Calculated properties

Compound	Space group	Case	Method	Remark	Result
RhSi	Pnma	interstitial P, another low site, P takes a site of Si and pushes that atom out, P next to 6 Rh and 2 Si, host Si displaced off the lattice sites, 0.07 Å from the nearest ideal Si site	r²SCAN	not checked against measurements; the lowest interstitial has a host atom off its site, which may take a high barrier to reach	energy above the r2SCAN ground-state configuration (P coordinated by 6 Rh and 2 Si, host Si displaced from its lattice position, ZPE not included) 0.01 eV
Mg_3/NiAl(110) (clean surface)	-	lowest heaped or upright form	r2SCAN+rVV10	-	closest Mg···Mg contact within the cluster 2.94 angstrom; d_min to surface Ni 2.56 angstrom; cluster net charge from Bader analysis 2.03 e; Σm_Hirshfeld over the cluster atoms (spin only) 0.6 Bohr magnetons; adhesion energy relative to the free cluster frozen in its supported geometry (positive = bound) 4.78 eV
short-circuited CoSi2(001)/Hf0.5Zr0.5O2(001)/CoSi2(001) capacitor with a ferroelectric Pca2_1 film and Si-terminated electrodes	-	8 cation planes thick, ordered alloy, fluorite-type CoSi2 strained to fit the film, abrupt single-domain model, polarization counted from cubic fluorite, with 1/2 O removed and 1/2 F added for each outermost cation at its top interface, polarized away from the top interface, at the interface that the polarization points away from	r2SCAN+rVV10	not checked against measurements; the electrode is strained by up to 5.1%	vertical distance between the outermost film cations and the electrode's surface plane 2.84 angstrom; buckling Δz of the first electrode plane 0.36 angstrom; net Bader charge on the half of the electrode adjacent to the interface 2.39 e/nm²; average Bader charge of the film's outermost F atoms -0.89 e; average Bader charge of the film's outermost O atoms -1.50 e; maximum vertical offset Δz of the film's F from its outermost cations (positive toward the electrode) 1.19 angstrom
hydroxylated (0001) surface of α-Al2O3 at a bridging OH coverage of 15.3 nm⁻²	-	band of the Al-O stretch of OH bonded to two Al (mixed with the antisymmetric Si-C stretch of CH3 bonded to Si; 2 modes per cell) at the reacting site before the step O-H* + O-SiMe2(NMe2)* → (O)2SiMe2* + HNMe2 (earlier: SiMe2(NMe2)2 binds at O-H and loses NMe2 as HNMe2), 1.4 nm² cell	r2SCAN+rVV10	-	average bond length for the stretching mode 1.812 angstrom; Cartesian interatomic force constant along the bond 11.1 eV/Å²; contrib. of named motion to band 38 %
Si/Sn-codoped ZrO2 in the antipolar Pbca phase, 6.25 cation% Si and 6.25 cation% Sn	-	stress-free, one quasi-random Zr28Si2Sn2O64 cell	r2SCAN+rVV10	-	average Bader charge per Si atom 3.27 e; average Bader charge per Zr atom 2.69 e; average Bader charge per Sn atom 2.59 e; average Bader charge per O atom -1.36 e
amorphous In-Ga-Zn oxide (In:Ga:Zn = 1:3:6)	-	O atom (neighbours Zn at 2.04 Å (which has 5 O), Zn at 2.07 Å (4 O), In at 2.08 Å (5 O), Zn at 2.15 Å (4 O); 2.41 Å from the defect) at an O vacancy (charge +2; the missing O was bonded to 1 In and 3 Zn; nearest metals Zn at 2.2 Å, Zn at 2.2 Å, Zn at 2.3 Å, In at 2.4 Å and Zn at 3.0 Å)	HSE06 on r2SCAN geometries	such values missed their lab check; a learned potential made the glass; includes a lasting rearrangement of the glass	¹⁷O NMR quadrupolar coupling parameter C_Q -2.49 MHz; asymmetry parameter η of the electric field gradient tensor 0.44
gas-phase dissociative electron attachment e⁻ + Co(CO)(NO)(PMe3) → Co(NO)(PMe3)⁻ + CO	-	-	PBE0-D3(BJ)//ωB97X-D3(BJ)	not checked against measurements; a structure keeps a stray imaginary mode	thermochemical threshold Eth(0 K) 1.35 eV
gaseous Ir(acac)(CO)2	-	name: (acetylacetonato)dicarbonyliridium	binary-encounter-Bethe (BEB) theory on G0W0 levels//ωB97X-D3(BJ)	not checked against measurements	total ionization cross section at an incident electron energy of 10 eV 0.643 Å²; total ionization cross section at an incident electron energy of 12 eV 1.99 Å²; total ionization cross section at an incident electron energy of 15 eV 4.34 Å²; total ionization cross section at an incident electron energy of 20 eV 9.94 Å²; total ionization cross section at an incident electron energy of 30 eV 18.6 Å²; total ionization cross section at an incident electron energy of 50 eV 26.2 Å²
the reaction Al(CH3)ClI* → AlClI* + CH3* on Al-terminated D023-ZrAl3(110)	-	-	harmonic transition-state theory on r2SCAN+rVV10//rev-vdW-DF2	the same calculation in rev-vdW-DF2 missed its lab check on barriers	log10 of the forward rate coefficient in s⁻¹ at 200 °C 9.8; log10 of the forward rate coefficient in s⁻¹ at 300 °C 10.2; log10 of the forward rate coefficient in s⁻¹ at 400 °C 10.5; lg(k_rev/s⁻¹) at 300 °C, site-normalised, unit coverages 12.0; log₁₀ of the surface reaction probability per collision from the gas phase at 300 °C 0.0
reaction Ni(CH2CHCH2)(Cp)* → Ni(CH2CHCH2)* + (Cp)* on Ni-terminated δ-Ni2Si(100) (axes b < a < c) precovered with 1.9 CH2CHCH2 per nm²	-	1.05 nm² cell	r2SCAN+rVV10//rev-vdW-DF2	the same calculation in rev-vdW-DF2 missed its lab check on clean surfaces' barriers; the layer rearranges into a higher form than its reference, and a lower one may exist; an adsorbate's ring lies on the surface, and has nearly left its metal	forward activation barrier from the adsorbed reactant 0.26 eV
monoclinic HfO2	-	tantalum–hydrogen defect pair (Ta_Hf–H_i), in its lowest form at each charge	r²SCAN	the pair may not be bound; not checked against measurements	charge-state +2 relaxation volume, Fermi level pinned to the valence band edge -3.7 Å³; charge-state +2 relaxation volume, Fermi level pinned to the conduction band edge -2.0 Å³; rate of change of the formation energy with equibiaxial tensile strain in (001), charge +2, Fermi level at the top of the valence band 47 meV/%; dE_f/dε (uniaxial stress ∥ [100], tensile ε > 0, q = +2, EF = E_VBM) 82 meV/%
amorphous Ga-Zn oxide (Ga:Zn = 1:1)	-	O atom (of a hydroxyl; neighbours Ga at 1.86 Å (which has 4 O), Zn at 1.95 Å (4 O); H at 0.973 Å; 0.97 Å from the defect) at interstitial H (charge +1; as a hydroxyl; nearest metals Ga at 2.4 Å, Zn at 2.6 Å, Zn at 2.9 Å, Ga at 3.2 Å and Zn at 3.2 Å)	r²SCAN	such values missed their lab check; a learned potential made the glass; includes a lasting rearrangement of the glass	¹⁷O NMR quadrupolar coupling parameter C_Q 7.36 MHz; asymmetry parameter η of the electric field gradient tensor 0.77
gas-phase proton-transfer reaction WCl4I + HI → WCl3I2 + HCl	-	-	ωB97M-V//ωB97X-D3(BJ)	-	κ_Eck at 100 °C for the highest-lying TS 1.3; κ_Eck at 200 °C for the highest-lying TS 1.2; κ_Eck at 300 °C for the highest-lying TS 1.1; κ_Eck at 400 °C for the highest-lying TS 1.1
amorphous In-Ga-Zn oxide (In:Ga:Zn = 1:4:1)	-	In atom (bonded to 5 O; 3.99 Å from the defect) at an O vacancy holding two H (charge +2; as one H on metal and a hydroxyl; the missing O was bonded to 2 Ga and 1 Zn; nearest metals Ga at 1.8 Å, Ga at 1.9 Å, Zn at 2.6 Å, Ga at 2.9 Å and Ga at 3.7 Å)	HSE06 on r2SCAN geometries	such values missed their lab check, which had only other elements; a learned potential made the glass	QCC C_Q for In-115 -145 MHz
Co thermal ALD on the Co(0001) surface with Co(acac)2 as the precursor and Al(CH3)3 as the co-reactant	-	doses: 10 Pa for 2 s then 100 Pa for 10 s, with 5 s purges, acac: acetylacetonate	a mean-field microkinetic model on RPBE//rev-vdW-DF2 (worse than guessing on published processes)	this model missed its lab check; the model has no sink for the precursor's carbon, so any that stays limits growth; saturation is unsure, as dense layers rebuild the surface; no growth of Co, with solid C favoured; that may be false, as this functional puts deposition too far uphill; the co-reactant alone keeps depositing its own metal	net growth per cycle of cobalt at a deposition temperature of 300 °C 0.00 atoms/nm²
HfSiO4	I4_1/amd	lanthanum–yttrium defect pair (La_Hf–Y_Hf), charge 0, spin 1, about C1 symmetry, nucleus: O with 1 Si at 1.62 Å, 1 Hf at 2.15 Å and 1 Y at 2.60 Å, 6.67 Å from the atom with the most spin	r2SCAN on HSE06 geometries	the defect's images may have set the spin's place; in a test radical the isotropic part was over 25% off the all-electron value	isotropic ¹⁷O HFCC -23.0 MHz; ¹⁷O dipolar hyperfine coupling T (A∥ = a_iso + 2T) -30.0 MHz
p(2×2)-O on Ir(111) at a quarter monolayer in fcc hollows	-	band of the bend of CH bonded to two C and Ru (mixed with the C-C stretch of CH bonded to two C and Ru; the 2nd highest in wavenumber of 7 such; one mode per cell) at the reacting site after the step RuCp2 → C10H9Ru* + H* (RuCp2 dissociates at a C-H bond of a ring), 1.0 nm² cell	rev-vdW-DF2	such values missed their lab check in r2SCAN+rVV10; the product may have lower forms	harmonic vibrational wavenumber ν̃ 1273 cm⁻¹
the reaction MoNBr2* + H* → MoNBr* + HBr* on Mo/N-terminated β-Mo2N(001)	-	-	optB88-vdW//rev-vdW-DF2	the same calculation in rev-vdW-DF2 missed its lab check; no saddle, and the path may rise further	ΔE_max of the proposed path vs. separately adsorbed reactants 2.43 eV
amorphous In-Zn oxide (In:Zn = 2:1)	-	O atom (neighbours Zn at 1.88 Å (which has 4 O), In at 2.09 Å (5 O), In at 2.13 Å (6 O); 3.49 Å from the defect) at an O vacancy (charge +2; the missing O was bonded to 3 In; nearest metals In at 2.1 Å, In at 2.5 Å, In at 2.8 Å, Zn at 3.0 Å and Zn at 3.3 Å), 1 eV broadening, energy scale calibrated to ZnO's measured peak	r2SCAN with half a core hole	not checked against measurements; a learned potential made the glass; includes a lasting rearrangement of the glass	O K-edge σ_abs at peak 1 of 4 0.88 Mb; cross section at the 2nd of 4 maxima in the O K-edge NEXAFS 0.95 Mb; oxygen K-edge X-ray absorption cross section at peak 3 of 4 0.56 Mb; O K-edge XAS peak cross-section (peak 4 of 4) 0.52 Mb
bare rutile GeO2(110)	-	ordered monolayer of the phosphonic acid C4H11O3P (R-PO(OH)2 → RPO3H* + H*, R = butyl, H* on a surface anion), 4.2 molecules per nm², 3 per cell	rev-vdW-DF2	sensitive to the slab's thickness; not every molecule is bonded to the surface; protons moved, so the layer isn't quite the equation's product	number of gauche defects in the chains 0 per cell; mean molecule–substrate bond count 1.33 per molecule; average O–Ge bond length (molecule–surface) 1.97 angstrom
reaction Ru(PhEt)(chd)* → Ru(chd)* + PhEt* on Ru(10-15) precovered with 5.9 O per nm²	-	1.69 nm² cell, PhEt: ethylbenzene, chd: 1,3-cyclohexadiene	harmonic transition-state theory on optB88-vdW//rev-vdW-DF2	the same calculation in rev-vdW-DF2 missed its lab check on clean surfaces' barriers; the layer rearranges into a higher form than its reference, and a lower one may exist; the search may have missed a lower arrangement of the layer; may be too fast, as any rise to the separated fragments isn't counted	log10(sr) at 300 °C, with sr the reactive sticking coefficient without blocking by the layer 0.0
a-In–Ga–Zn–O with cation ratio In:Ga:Zn = 10:1:1	-	In atom (bonded to 5 O; to 6 O without the defect; 2.81 Å from the defect) at an O vacancy holding two H (charge +2; as one H on metal and a hydroxyl; the missing O was bonded to 3 In and 1 Ga; nearest metals Ga at 1.8 Å, In at 2.2 Å, In at 2.5 Å, In at 2.8 Å and In at 3.6 Å)	HSE06 on r2SCAN geometries	such values missed their lab check, which had only other elements; a learned potential made the glass; includes a lasting rearrangement of the glass	QCC C_Q for In-115 278 MHz
pristine β-Si3N4(0001)	-	band of the antisymmetric C-H stretch of CH3 bonded to N (the highest in wavenumber of 3 such; one mode per cell) at the reacting site after the step SiMe3(NMe2) → SiMe3* + NMe2*, 1.5 nm² cell	GGA-PBEsol	the product may have lower forms	average bond length for the stretching mode 1.098 angstrom
amorphous Ga-Zn oxide (Ga:Zn = 2:1)	-	O atom (bonded to 3 Ga at 1.84 to 2.10 Å), defect-free, quenched sample 8	LAK on r2SCAN geometries	such values missed their lab check; a learned potential made the glass	¹⁷O NMR quadrupolar coupling parameter C_Q 4.61 MHz